HfTiCu2Ge2 (hafnium titanium copper germanide) (I4mm), (1 0 0) slab, 7.4 Å film by GGA-PBEsol -> density of electronic states g(E) within roughly 0.2 eV on either side of the Fermi level 0.624 states/eV per atom
MgZn2O3 (Cmc21), N substituting for O (next to 2 Mg and 2 Zn), 5.56% N by GGA-PBEsol -> total magnetic moment per cell 0.998 Bohr magnetons